DFT results

r2SCAN on HSE06 geometries gives the F_i-V_Ge associate in diamond-cubic germanium (space group #227) (at the measured lattice, charge 0, spin 1/2, about Cs symmetry, nucleus: Ge with 3 Ge at 2.46 to 2.57 Å and 1 F at 2.82 Å, 3.75 Å from the atom with the most spin, mean of 2 alike) (remark: sensitive to the k-mesh; rough, as it's sensitive to the k-mesh; the isotropic part lacks core polarization) an isotropic ⁷³Ge hyperfine coupling a of -20.6 MHz and an axial ⁷³Ge hyperfine coupling b (A∥ = a + 2b) of 0.62 MHz.